Relaxed structures from a DFT study of a Ga vacancy near the interface of SiO2 on the polar faces of Al0.25Ga0.75N

They can include metastable forms and reference structures, such as a clean host or a free molecule. Learned potentials proposed many of the starting structures, and made any amorphous part.

A periodic cell (Al20Ga58H6N75O73Si33, charge +2, net moment 1 μB), relaxed in HSE06:
265
Lattice="11.4786 0 0 -0.4415 11.4701 0 0.8757 -0.6175 24.9292" pbc="T T T"
N 8.481 7.154 0.479
N 2.292 8.81 0.456
N 4.61 11.036 0.606
N 9.389 4.129 0.697
N 3.283 5.686 0.724
N 0.152 6.418 0.715
N 5.407 7.899 0.693
N 6.227 4.86 0.763
N 1.867 0.385 0.882
N 7.209 1.873 0.9
N 1.018 3.361 0.865
N 10.74 9.53 0.858
N 7.763 10.293 0.868
N 10.353 1.111 0.957
N 4.12 2.661 0.971
Ga 8.016 5.381 1.247
Ga 10.279 7.679 1.235
Ga 4.081 9.267 1.217
Ga 3.728 0.814 1.319
Ga 11.142 4.669 1.343
Ga 1.912 7.002 1.27
Ga 7.203 8.478 1.304
Al 1.039 10.031 1.279
Ga 6.775 0.053 1.371
Ga 8.995 2.368 1.427
Ga 2.773 3.942 1.425
Al 5.004 6.14 1.379
Al 9.473 10.824 1.44
Al 0.578 1.622 1.472
Ga 5.893 3.139 1.518
N 8.019 5.404 3.248
N 10.256 7.673 3.224
N 4.092 9.178 3.224
N 1.085 9.936 3.208
N 6.759 0.042 3.33
N 3.708 0.809 3.294
N 0.608 1.599 3.34
N 11.149 4.646 3.295
N 4.989 6.173 3.286
N 1.955 6.963 3.263
N 7.145 8.435 3.26
N 9.431 10.749 3.32
N 8.953 2.361 3.381
N 5.891 3.16 3.439
N 2.787 3.954 3.366
Ga 1.934 0.279 3.871
Ga 10.307 1.074 3.93
Ga 4.093 2.608 3.939
Ga 1.011 3.395 3.943
Ga 9.373 4.17 3.927
Al 6.304 4.936 3.919
Al 3.245 5.702 3.907
Ga 0.149 6.433 3.872
Ga 8.495 7.172 3.892
Al 5.408 7.941 3.86
Al 2.369 8.707 3.874
Ga 10.766 9.453 3.858
Ga 7.651 10.218 3.905
Ga 4.548 10.968 3.909
Ga 7.189 1.826 3.981
N 1.921 0.279 5.825
N 6.308 4.924 5.828
N 3.217 5.693 5.82
N 5.404 7.965 5.783
N 2.388 8.67 5.805
N 10.75 9.45 5.823
N 10.297 1.048 5.883
N 7.162 1.776 5.949
N 4.076 2.59 5.888
N 0.97 3.386 5.883
N 9.418 4.155 5.89
N 0.165 6.384 5.862
N 8.5 7.175 5.859
N 7.618 10.233 5.877
N 4.567 10.94 5.877
Al 6.736 -0.017 6.436
Ga 8.975 2.343 6.439
Ga 5.841 3.148 6.446
Al 1.91 6.918 6.411
Ga 10.28 7.672 6.442
Al 4.122 9.186 6.44
Ga 1.047 9.962 6.423
Ga 3.681 0.776 6.476
Ga 0.604 1.563 6.452
Ga 2.749 3.901 6.453
Al 11.161 4.628 6.46
Ga 8.06 5.398 6.529
Ga 4.988 6.194 6.496
Ga 7.16 8.435 6.49
Ga 9.413 10.716 6.453
N 6.74 -0.029 8.344
N 1.911 6.88 8.322
N 4.17 9.138 8.349
N 3.655 0.813 8.438
N 0.625 1.508 8.404
N 8.938 2.305 8.402
N 5.811 3.161 8.435
N 2.769 3.851 8.404
N 11.146 4.569 8.363
N 10.246 7.677 8.399
N 1.06 10.003 8.387
N 9.418 10.698 8.438
N 8.014 5.355 8.508
N 5.043 6.171 8.512
N 7.128 8.403 8.486
Ga 7.13 1.791 8.72
Al 4.06 2.602 8.941
Ga 0.102 6.379 8.902
Ga 2.379 8.68 8.902
Al 1.924 0.276 9.003
Ga 10.305 1.053 8.952
Ga 3.254 5.611 9.024
Ga 10.796 9.427 9.011
Ga 7.625 10.195 8.984
Ga 1.005 3.301 9.052
Ga 9.385 4.078 9.054
Al 6.289 4.876 9.134
Ga 8.496 7.155 9.121
Al 5.411 7.937 9.14
Ga 4.547 10.937 9.065
N 6.761 1.767 10.76
N 3.934 2.637 10.803
N 0.139 6.405 10.827
N 2.356 8.573 10.838
N 1.925 0.271 10.934
N 10.347 1.034 10.888
O 7.852 10.084 10.908
N 0.921 3.195 11.036
N 9.429 4.007 10.997
N 3.187 5.635 11.031
N 10.867 9.446 11.018
N 4.427 10.891 10.962
N 6.274 4.859 11.125
N 8.514 7.144 11.082
Al 1.858 6.867 11.151
N 5.376 8.034 11.158
Ga 3.749 0.82 11.305
Ga 9.538 10.722 11.296
Ga 11.204 4.642 11.514
Al 0.595 1.374 11.618
N 7.576 1.861 11.577
Al 3.929 9.281 11.601
Ga 1.2 9.946 11.574
Ga 5.465 3.234 11.724
Ga 2.639 3.825 11.688
Ga 8.139 5.314 11.714
Ga 10.337 7.647 11.705
Ga 7.222 8.458 11.742
Al 9.386 2.331 11.801
Ga 4.938 6.214 11.802
O 5.221 2.127 13.132
O 2.564 9.715 13.065
O 11.739 0.599 13.193
H 2.804 3.745 13.211
O 11.417 5.172 13.235
H 10.575 7.826 13.213
O 9.513 1.897 13.442
O 8.73 5.149 13.421
O 7.68 8.833 13.504
O 5.03 6.111 13.633
Si 10.468 0.84 14.188
Si 10.139 5.239 14.191
O 9.198 10.86 14.382
O 3.385 7.826 14.619
Si 2.971 9.374 14.635
Si 5.311 2.424 14.716
Si 8.033 9.769 14.728
O 6.404 3.629 14.83
O 4.265 10.319 14.796
Si 4.181 6.456 14.964
O 10.102 6.634 15.092
O 10.296 4.045 15.247
O 3.049 5.321 15.219
O 3.843 2.802 15.26
O 5.827 1.126 15.521
O 6.771 10.398 15.465
O 10.922 1.462 15.601
O 1.274 3.329 15.722
O 7.721 5.84 15.835
O 1.896 9.588 15.812
Si 5.306 11.017 15.807
Si 2.788 3.861 15.872
Si 11.21 3.006 16.052
Si 7.15 4.294 16.091
Si 8.92 6.897 16.116
O 8.699 8.72 16.062
O 5.045 6.696 16.351
O 8.231 3.257 16.669
O 11.006 9.845 16.675
O 6.017 4.456 17.23
Si 1.048 9.491 17.192
Si 9.54 9.718 17.299
O 4.805 10.681 17.292
O 3.049 3.963 17.433
O 9.085 -0.429 17.512
O 10.697 3.154 17.593
O 9.332 6.745 17.646
Si 5.568 5.933 17.716
O 1.057 8.03 17.919
Si 9.124 3.196 18.026
O 1.554 10.619 18.244
O 6.88 6.544 18.483
O 8.777 1.854 18.842
Si 3.146 4.738 18.822
O 4.391 5.782 18.792
Si 8.412 6.103 18.848
O 9.713 9.106 18.765
Si 5.35 -0.346 18.858
Si 8.458 0.282 18.894
O 8.707 4.511 18.882
O 6.902 0.018 19.033
O 1.824 5.649 19.034
O 4.506 1.02 19.088
Si 1.382 7.182 19.3
Si 1.731 -0.281 19.759
O 4.446 9.854 19.768
O 3.412 3.536 19.853
O 2.12 1.272 19.952
O 2.614 7.945 19.992
Si 3.603 1.95 20.09
Si 9.911 10.005 20.134
O 11.215 10.933 20.069
O 9.127 -0.431 20.181
O 8.89 6.722 20.236
O 11.553 7.061 20.262
Si 3.288 9.215 20.729
O 2.16 10.372 20.841
Si 10.166 7.282 21.058
O 9.984 8.883 21.267
O 4.352 1.919 21.51
O 5.797 -0.242 22.099
O 3.647 8.709 22.234
O 10.074 6.54 22.516
Si 5.234 1.161 22.61
O 5.367 4.217 23.221
O 1.595 7.282 23.227
O 6.127 8.63 23.186
O 11.441 4.316 23.292
O 6.413 1.939 23.407
O 10.209 1.918 23.383
O 8.773 4.11 23.399
O 2.756 4.666 23.353
O 7.384 6.253 23.39
O 1.533 0.85 23.527
Si 2.72 8.362 23.549
Ga 6.009 10.37 23.539
O 8.195 -0.569 23.599
O 4.647 6.613 23.552
O 8.709 8.329 23.576
O 4.11 0.633 23.733
Ga 7.012 3.71 23.738
Ga 1.206 5.554 23.687
Si 8.937 6.743 23.667
O 2 9.832 23.7
O 10.324 10.336 23.672
Si 10.2 3.459 23.805
Si 4.201 5.065 23.849
Si 6.131 7.222 23.845
Ga 11.266 0.584 23.906
Si 8.848 9.846 24.031
Si 2.705 -0.082 24.05
H 8.046 1.225 24.805
H 1.922 2.715 24.771
H 11.562 9.015 24.768
H 5.106 2.079 24.889

A periodic cell (Al20Ga58H6N75O73Si33, charge +2, net moment 1 μB), relaxed in HSE06:
265
Lattice="11.4786 0 0 -0.4415 11.4701 0 0.8757 -0.6175 24.9292" pbc="T T T"
N 8.494 7.15 0.484
N 2.308 8.807 0.463
N 4.626 11.035 0.616
N 9.406 4.126 0.705
N 3.298 5.683 0.731
N 0.168 6.416 0.721
N 5.419 7.898 0.702
N 6.241 4.856 0.772
N 1.884 0.383 0.89
N 7.226 1.872 0.911
N 1.036 3.359 0.87
N 10.755 9.528 0.863
N 7.777 10.294 0.879
N 10.368 1.108 0.966
N 4.139 2.658 0.981
Ga 10.295 7.677 1.238
Ga 4.095 9.267 1.225
Ga 3.745 0.812 1.329
Ga 11.16 4.667 1.347
Ga 8.031 5.379 1.252
Ga 1.928 7 1.276
Ga 7.217 8.477 1.31
Al 1.056 10.028 1.284
Ga 6.789 0.052 1.381
Ga 9.011 2.366 1.436
Ga 2.791 3.939 1.432
Al 5.019 6.139 1.386
Al 9.489 10.821 1.447
Al 0.595 1.62 1.476
Ga 5.911 3.137 1.529
N 10.275 7.671 3.226
N 4.111 9.178 3.233
N 1.105 9.933 3.212
N 6.778 0.042 3.345
N 3.728 0.807 3.305
N 0.629 1.597 3.344
N 11.171 4.644 3.299
N 8.037 5.404 3.253
N 5.008 6.171 3.293
N 1.976 6.962 3.269
N 7.163 8.434 3.267
N 9.449 10.746 3.327
N 8.971 2.359 3.394
N 2.809 3.951 3.373
N 5.912 3.156 3.454
Ga 1.953 0.275 3.877
Ga 10.331 1.07 3.93
Ga 4.111 2.605 3.948
Ga 1.032 3.392 3.949
Ga 9.396 4.173 3.927
Al 6.324 4.936 3.925
Al 3.265 5.699 3.915
Ga 0.17 6.433 3.876
Ga 8.515 7.172 3.896
Al 5.426 7.939 3.868
Al 2.388 8.706 3.882
Ga 10.787 9.449 3.863
Ga 7.669 10.216 3.914
Ga 4.567 10.965 3.921
Ga 7.209 1.822 3.994
N 1.944 0.275 5.829
N 6.33 4.923 5.835
N 3.239 5.689 5.826
N 5.423 7.962 5.788
N 2.41 8.669 5.812
N 10.776 9.448 5.825
N 10.325 1.044 5.882
N 4.101 2.587 5.899
N 0.995 3.384 5.888
N 9.445 4.162 5.888
N 0.189 6.385 5.863
N 8.524 7.176 5.86
N 7.635 10.232 5.887
N 4.592 10.937 5.892
N 7.188 1.774 5.985
Ga 9.021 2.351 6.423
Ga 5.858 3.156 6.446
Al 1.933 6.916 6.419
Ga 10.306 7.672 6.449
Ga 1.07 9.96 6.436
Al 6.755 -0.028 6.454
Ga 3.7 0.771 6.486
Ga 0.632 1.56 6.459
Ga 2.772 3.899 6.466
Al 11.19 4.632 6.462
Ga 8.084 5.403 6.532
Ga 5.007 6.193 6.507
Ga 7.18 8.43 6.495
Al 4.142 9.181 6.452
Ga 9.438 10.711 6.452
N 1.938 6.875 8.326
N 6.768 -0.011 8.393
N 3.676 0.807 8.44
N 0.649 1.504 8.409
N 8.982 2.319 8.393
N 2.807 3.839 8.413
N 11.179 4.573 8.36
N 10.274 7.679 8.403
N 4.194 9.138 8.36
N 1.086 10.003 8.4
N 9.441 10.694 8.424
N 5.856 3.149 8.468
N 8.038 5.36 8.502
N 5.068 6.162 8.516
N 7.145 8.4 8.481
Ga 7.186 1.811 8.606
Ga 10.329 1.041 8.944
Ga 0.13 6.379 8.915
Ga 2.401 8.674 8.917
Al 1.947 0.277 9.025
Al 4.096 2.584 8.954
Ga 9.418 4.097 9.049
Ga 3.279 5.604 9.036
Ga 10.817 9.431 9.024
Ga 7.659 10.183 8.99
Ga 1.033 3.3 9.056
Ga 8.522 7.16 9.122
Al 5.431 7.93 9.149
Ga 4.555 10.938 9.089
Al 6.322 4.88 9.157
N 4.048 2.612 10.803
N 0.159 6.392 10.836
N 10.3 1.046 10.866
N 2.365 8.558 10.85
O 7.904 10.018 10.882
N 1.924 0.29 10.959
N 0.964 3.195 11.028
N 9.441 4.013 10.979
N 3.21 5.619 11.035
N 10.883 9.458 11.025
N 4.401 10.875 10.973
N 6.308 4.854 11.127
N 8.541 7.143 11.076
Al 1.877 6.847 11.171
N 5.39 8.013 11.159
Ga 9.547 10.73 11.327
Ga 3.76 0.824 11.362
N 7.307 1.835 11.468
Ga 11.221 4.616 11.522
Al 0.558 1.398 11.606
Al 3.94 9.257 11.603
Ga 1.214 9.95 11.583
Al 9.224 2.318 11.7
Ga 5.647 3.129 11.699
Ga 2.715 3.793 11.683
Ga 8.159 5.323 11.694
Ga 10.361 7.648 11.705
Ga 7.234 8.435 11.743
Ga 4.96 6.178 11.811
N 7.174 0.778 11.972
O 5.114 2.126 13.148
O 2.53 9.72 13.074
O 11.648 0.63 13.167
H 2.795 3.704 13.209
O 11.393 5.17 13.24
H 10.592 7.835 13.213
O 9.391 1.912 13.362
O 8.7 5.16 13.412
O 7.646 8.808 13.512
O 5.009 6.112 13.644
Si 10.358 0.881 14.133
Si 10.107 5.253 14.182
O 9.129 10.878 14.337
O 3.334 7.812 14.609
Si 2.937 9.365 14.638
Si 5.248 2.415 14.726
Si 7.99 9.771 14.716
O 6.355 3.616 14.819
O 4.238 10.3 14.794
Si 4.143 6.449 14.962
O 10.062 6.652 15.079
O 3.014 5.308 15.217
O 3.794 2.786 15.306
O 10.246 4.074 15.253
O 5.785 1.119 15.525
O 6.734 10.394 15.469
O 10.812 1.492 15.551
O 1.221 3.316 15.707
O 7.681 5.84 15.824
O 1.874 9.587 15.825
Si 5.269 11.009 15.806
Si 2.732 3.856 15.879
Si 11.152 3.013 16.035
Si 7.105 4.294 16.074
Si 8.878 6.903 16.103
O 8.669 8.732 16.055
O 4.997 6.702 16.353
O 8.185 3.257 16.657
O 10.982 9.845 16.675
O 5.97 4.458 17.213
Si 1.022 9.488 17.2
Si 9.513 9.72 17.293
O 4.764 10.671 17.291
O 2.963 3.968 17.444
O 9.064 -0.422 17.504
O 10.652 3.145 17.582
O 9.286 6.754 17.635
Si 5.526 5.932 17.711
O 1.035 8.026 17.924
Si 9.079 3.197 18.013
O 1.525 10.614 18.257
O 6.838 6.54 18.48
O 8.729 1.86 18.834
Si 3.104 4.733 18.833
O 4.352 5.773 18.789
Si 8.373 6.105 18.838
O 9.685 9.113 18.762
Si 5.323 -0.353 18.853
Si 8.429 0.284 18.883
O 8.67 4.514 18.869
O 6.877 0.003 19.02
O 4.484 1.014 19.09
O 1.788 5.646 19.07
Si 1.355 7.185 19.309
Si 1.71 -0.288 19.775
O 4.426 9.85 19.771
O 3.392 3.528 19.856
O 2.104 1.264 19.973
O 2.591 7.943 19.999
Si 3.587 1.943 20.098
Si 9.88 10.009 20.133
O 11.194 10.925 20.091
O 9.105 -0.416 20.173
O 8.859 6.718 20.228
O 11.521 7.082 20.264
Si 3.272 9.21 20.733
O 2.143 10.365 20.855
Si 10.13 7.287 21.052
O 9.93 8.886 21.267
O 4.352 1.914 21.512
O 5.807 -0.242 22.103
O 3.649 8.704 22.234
O 10.058 6.538 22.508
Si 5.24 1.161 22.611
O 5.379 4.219 23.226
O 1.603 7.282 23.238
O 6.129 8.631 23.196
O 11.447 4.322 23.299
O 6.42 1.939 23.409
O 10.224 1.917 23.392
O 8.783 4.107 23.412
O 2.767 4.661 23.361
O 7.387 6.25 23.399
O 1.546 0.846 23.538
Ga 6.021 10.373 23.544
O 8.207 -0.569 23.608
O 4.653 6.613 23.56
O 8.711 8.326 23.595
Si 2.732 8.358 23.555
O 4.123 0.633 23.739
Ga 7.022 3.707 23.745
Ga 1.219 5.552 23.693
Si 8.94 6.739 23.674
O 2.015 9.829 23.712
O 10.336 10.332 23.681
Si 10.213 3.458 23.813
Ga 11.278 0.58 23.913
Si 4.212 5.063 23.856
Si 6.137 7.222 23.853
Si 8.859 9.844 24.041
Si 2.72 -0.085 24.058
H 8.063 1.223 24.816
H 1.942 2.713 24.776
H 11.576 9.013 24.774
H 5.128 2.074 24.898

A periodic cell (Al20Ga58H6N75O73Si33, charge +1, net moment 2 μB), relaxed in HSE06:
265
Lattice="11.4786 0 0 -0.4415 11.4701 0 0.8757 -0.6175 24.9292" pbc="T T T"
N 8.482 7.157 0.475
N 2.292 8.813 0.451
N 4.61 11.038 0.601
N 9.39 4.131 0.688
N 3.284 5.687 0.72
N 0.153 6.419 0.712
N 5.408 7.902 0.69
N 6.228 4.862 0.755
N 1.868 0.387 0.876
N 10.354 1.111 0.949
N 7.21 1.875 0.89
N 1.018 3.361 0.861
N 10.741 9.534 0.854
N 7.765 10.297 0.861
N 4.12 2.662 0.964
Ga 8.017 5.383 1.249
Ga 10.281 7.682 1.239
Ga 4.081 9.269 1.222
Ga 3.729 0.815 1.325
Ga 11.142 4.67 1.345
Ga 1.912 7.003 1.273
Ga 7.204 8.481 1.308
Al 1.04 10.033 1.283
Ga 6.776 0.056 1.372
Ga 8.996 2.369 1.425
Ga 2.773 3.942 1.427
Al 5.006 6.141 1.38
Al 9.473 10.826 1.445
Al 0.578 1.623 1.474
Ga 5.894 3.14 1.513
N 8.02 5.404 3.243
N 10.257 7.674 3.221
N 4.092 9.18 3.221
N 1.086 9.935 3.205
N 6.759 0.041 3.321
N 3.709 0.808 3.291
N 0.608 1.598 3.336
N 11.149 4.646 3.291
N 4.99 6.173 3.281
N 1.956 6.964 3.26
N 7.146 8.437 3.258
N 9.43 10.75 3.318
N 8.955 2.361 3.369
N 5.891 3.161 3.427
N 2.788 3.954 3.361
Ga 1.934 0.279 3.878
Ga 10.305 1.076 3.938
Ga 4.097 2.609 3.944
Ga 1.012 3.394 3.948
Ga 9.373 4.166 3.934
Al 6.305 4.933 3.923
Al 3.247 5.7 3.911
Ga 0.148 6.431 3.879
Ga 8.495 7.171 3.897
Al 5.409 7.941 3.865
Al 2.37 8.708 3.879
Ga 10.765 9.454 3.865
Ga 7.649 10.222 3.916
Ga 4.552 10.97 3.918
Ga 7.19 1.827 3.981
N 1.921 0.277 5.823
N 6.309 4.92 5.822
N 3.217 5.691 5.816
N 5.404 7.963 5.779
N 2.389 8.668 5.803
N 10.752 9.448 5.823
N 10.295 1.048 5.88
N 7.162 1.776 5.926
N 4.079 2.588 5.881
N 0.97 3.384 5.88
N 9.417 4.149 5.887
N 0.165 6.379 5.86
N 8.501 7.173 5.856
N 7.614 10.237 5.879
N 4.574 10.941 5.878
Al 1.911 6.914 6.418
Ga 10.281 7.669 6.449
Al 4.126 9.186 6.448
Ga 1.049 9.961 6.433
Al 6.74 0.001 6.462
Ga 3.683 0.775 6.483
Ga 0.602 1.561 6.461
Ga 8.96 2.334 6.462
Ga 5.85 3.139 6.466
Ga 2.752 3.897 6.459
Al 11.158 4.621 6.469
Ga 8.061 5.393 6.534
Ga 4.99 6.189 6.501
Ga 7.159 8.435 6.495
Ga 9.413 10.718 6.462
N 1.909 6.873 8.322
N 6.747 -0.011 8.357
N 3.656 0.809 8.433
N 0.629 1.502 8.403
N 8.934 2.294 8.4
N 5.803 3.17 8.421
N 2.768 3.847 8.401
N 11.143 4.559 8.364
N 10.25 7.672 8.4
N 4.171 9.136 8.351
N 1.063 10 8.392
N 9.421 10.694 8.434
N 8.018 5.351 8.503
N 5.041 6.171 8.505
N 7.128 8.397 8.478
Ga 7.12 1.81 8.876
Al 4.065 2.599 8.941
Ga 0.1 6.365 8.912
Ga 2.381 8.673 8.911
Al 1.93 0.275 9.017
Ga 10.305 1.053 8.964
Ga 3.257 5.604 9.031
Ga 10.796 9.424 9.018
Ga 7.619 10.197 8.981
Ga 1.008 3.294 9.063
Ga 9.378 4.058 9.068
Al 6.291 4.873 9.139
Ga 8.496 7.148 9.125
Al 5.411 7.933 9.143
Ga 4.559 10.942 9.079
N 6.834 1.874 10.78
N 3.955 2.63 10.795
N 0.131 6.375 10.833
N 2.342 8.551 10.843
N 1.932 0.272 10.943
N 10.374 1.023 10.892
O 7.875 10.02 10.878
N 0.941 3.19 11.035
N 9.412 3.966 11.005
N 3.19 5.626 11.034
N 10.865 9.44 11.018
N 4.394 10.86 10.961
N 6.276 4.879 11.116
N 8.521 7.125 11.082
Al 1.848 6.842 11.159
N 5.374 8.019 11.154
Ga 3.769 0.823 11.316
Ga 9.525 10.72 11.284
Ga 11.188 4.596 11.523
Al 0.595 1.38 11.629
N 7.654 1.382 11.594
Ga 5.609 3.122 11.61
Al 3.921 9.254 11.594
Ga 1.199 9.946 11.568
Ga 2.679 3.803 11.688
Ga 8.135 5.289 11.704
Ga 10.34 7.635 11.699
Ga 7.222 8.436 11.734
Al 9.275 2.256 11.788
Ga 4.949 6.183 11.8
O 5.21 2.142 13.115
O 2.553 9.692 13.07
O 11.767 0.6 13.212
H 2.764 3.737 13.217
O 11.405 5.158 13.239
H 10.591 7.821 13.205
O 9.592 1.977 13.448
O 8.715 5.16 13.426
O 7.692 8.846 13.495
O 5.027 6.16 13.641
Si 10.488 0.873 14.183
Si 10.126 5.241 14.188
O 9.191 10.899 14.382
Si 2.959 9.387 14.639
Si 5.304 2.435 14.685
O 3.368 7.84 14.679
Si 8.031 9.799 14.706
O 6.393 3.645 14.831
O 4.248 10.339 14.797
Si 4.181 6.472 14.973
O 10.091 6.65 15.082
O 3.054 5.329 15.226
O 3.84 2.804 15.261
O 10.292 4.082 15.285
O 5.825 1.145 15.514
O 6.763 10.409 15.452
O 10.927 1.476 15.616
O 1.272 3.347 15.737
O 7.714 5.849 15.845
O 1.88 9.622 15.813
Si 5.303 11.038 15.791
Si 2.792 3.867 15.866
Si 11.207 3.022 16.059
Si 7.144 4.299 16.088
Si 8.913 6.911 16.106
O 8.693 8.739 16.059
O 5.046 6.701 16.365
O 8.225 3.26 16.669
O 10.993 9.868 16.683
O 6.022 4.46 17.243
Si 1.036 9.511 17.188
Si 9.522 9.73 17.292
O 4.814 10.697 17.284
O 3.06 3.967 17.431
O 9.066 -0.417 17.516
O 10.694 3.157 17.606
O 9.325 6.762 17.64
Si 5.569 5.936 17.722
O 1.048 8.047 17.915
Si 9.12 3.204 18.023
O 1.547 10.632 18.248
O 6.876 6.554 18.494
Si 5.342 -0.332 18.847
O 8.767 1.867 18.849
Si 3.144 4.745 18.816
O 4.394 5.782 18.804
Si 8.411 6.114 18.84
O 9.697 9.119 18.761
Si 8.447 0.295 18.897
O 8.706 4.522 18.878
O 6.89 0.037 19.048
O 1.823 5.661 19.02
O 4.49 1.031 19.076
Si 1.379 7.194 19.289
Si 1.722 -0.274 19.763
O 4.435 9.869 19.76
O 3.394 3.544 19.856
O 2.113 1.278 19.964
O 2.612 7.953 19.983
Si 3.595 1.958 20.086
Si 9.9 10.014 20.128
O 11.206 10.942 20.071
O 9.119 -0.42 20.183
O 8.892 6.727 20.231
O 11.553 7.069 20.258
Si 3.284 9.222 20.724
O 2.151 10.375 20.843
Si 10.166 7.289 21.053
O 9.98 8.89 21.26
O 4.359 1.922 21.499
O 5.794 -0.244 22.099
O 3.646 8.71 22.225
O 10.074 6.547 22.512
Si 5.235 1.163 22.604
O 5.367 4.22 23.216
O 1.598 7.285 23.222
O 6.126 8.632 23.181
O 11.44 4.324 23.284
O 2.757 4.671 23.347
O 6.416 1.942 23.395
O 10.219 1.923 23.372
O 8.773 4.107 23.387
O 7.386 6.258 23.387
O 1.534 0.85 23.518
O 4.649 6.615 23.548
Si 2.722 8.365 23.547
Ga 6.008 10.371 23.542
O 8.194 -0.568 23.589
O 8.71 8.334 23.569
O 4.107 0.642 23.723
Ga 7.013 3.712 23.737
Ga 1.207 5.557 23.689
Si 8.939 6.749 23.666
O 2.004 9.837 23.69
O 10.323 10.341 23.657
Si 10.202 3.463 23.8
Si 4.202 5.067 23.848
Si 6.133 7.225 23.845
Ga 11.267 0.586 23.904
Si 2.707 -0.079 24.047
Si 8.85 9.851 24.026
H 8.048 1.224 24.796
H 1.922 2.715 24.767
H 11.562 9.018 24.765
H 5.1 2.078 24.882
